Simulation summary

Formula, Case, Functional, Remark, Molecular adsorption energy (negative if bound) [eV]
amorphous HfO2 with 6.7 OH per nm², "tetraisopropoxohafnium adsorbed on a full inhibitor layer of aniline (bound by aniline + OH* → C6H6N* + H2O; 4.2 per nm²), 1.19 nm² cell", ωB97M-V//r2SCAN+rVV10, not checked against measurements; crowded by its periodic images; one patch of a glass that a learned potential made, -1.22